{"compound": "Ag at the Σ7 (321)[-111] symmetric tilt grain boundary in bcc Mo", "system": "one solute atom per 0.93 nm²", "method": "RPBE", "remark": "only its sign in r2SCAN was checked against measurements", "Rice-Wang change in the work of separation per solute atom (negative if embrittling) (solute at its most stable site on either fracture surface) [eV]": -1.54}
{"compound": "B segregated at the Σ9 (221)[1-10] symmetric tilt grain boundary in fcc Cu", "system": "one solute atom per 0.77 nm²", "method": "RPBE", "remark": "only its sign in r2SCAN was checked against measurements", "Rice-Wang change in the work of separation per solute atom (negative if embrittling) (solute at its most stable site on either fracture surface) [eV]": 0.72}